Computed values

Calculations on Sn_I (q = 0) in cesium tin(IV) iodide double perovskite (36-atom cell, from the pure elements) with DFT-LDA (remark: doubtful: it includes the strain energy of another functional's geometry) yield a formation enthalpy of 0.86 eV.

Calculations on V_S (q = 0) (site 3 of 4) in WMoS4 (No. 160) (24-atom cell, from the pure elements) with PET-MAD-S 1.6+D3(BJ) (machine-learned potential) yield a formation enthalpy of 3.73 eV.

With r²SCAN, we obtain for Tl_Pd (q = 0) (site 3 of 3) in D023 Pd3Tl (32-atom cell, Pd-rich) a formation enthalpy of 1.54 eV.

With SevenNet-l3i5 (machine-learned potential), we obtain for a neutral Co vacancy in EuCo2Al9 (P6/mmm) (24-atom cell, from the pure elements) a formation enthalpy of 2.09 eV.

With DFT-LDA, we obtain for V_Zn (q = 0) (site 1 of 3) in Mg3Zn5O8 (No. 38) (32-atom cell, from the pure elements) a formation enthalpy of 6.13 eV.

With GGA-PBEsol, we obtain for V_Ti (q = 0) in TiTaAl2 (No. 47) (32-atom cell, from the pure elements) a formation enthalpy of 2.11 eV.

With r²SCAN, we obtain for V_Co (q = 0) in Co4Al3Fe (No. 229) (32-atom cell, from the pure elements) a formation enthalpy of 1.78 eV.

Calculations on V_Cu (q = 0) (site 1 of 3) in AuCuSn2 (No. 146) (24-atom cell, from the pure elements) with SCAN (remark: doubtful: it includes the strain energy of another functional's geometry) yield a formation enthalpy of 0.35 eV.

Calculations on V_Si (q = 0) (4-fold site) in Co2NiSi6 (No. 71) (36-atom cell, from the pure elements) with PET-OMat-S (machine-learned potential) yield a formation enthalpy of 1.81 eV.

With SevenNet-l3i5 (machine-learned potential), we obtain for O_i (q = 0) in SnSiGe2 (No. 160) (32-atom cell, from the pure elements) a formation enthalpy of -2.00 eV.

Calculations on a neutral O vacancy (site 3 of 8) in MgZn7O8 (Pm) (32-atom cell, from the pure elements) with GGA-PBE yield a formation enthalpy of 3.77 eV.

Calculations on V_Hf (q = 0) (site 1 of 2) in Hf3ZrO8 (No. 121) (24-atom cell, from the pure elements) with SevenNet-0 (machine-learned potential) yield a formation enthalpy of 15.56 eV.

With GGA-PBE, we obtain for S_i (q = 0) in WMo3S8 (No. 25) (24-atom cell, from the pure elements) (remark: doubtful: it includes the strain energy of another functional's geometry) a formation enthalpy of 3.61 eV.

Calculations on Nb_V (q = 0) in NbVO5 (No. 8) (28-atom cell, from the pure elements) with GGA-PBE (remark: doubtful: it includes the strain energy of another functional's geometry) yield a formation enthalpy of -1.02 eV.

Calculations on V_Cl (q = 0) in cubic strontium chloride (24-atom cell, Sr-rich) with PBE+D3 (remark: doubtful) yield a formation enthalpy of 1.16 eV.

With WC, we obtain for V_In (q = 0) (next to 2 As and 2 P) in In4PAs2Sb (No. 25) (32-atom cell, from the pure elements) (remark: doubtful: it includes the strain energy of another functional's geometry) a formation enthalpy of 3.35 eV.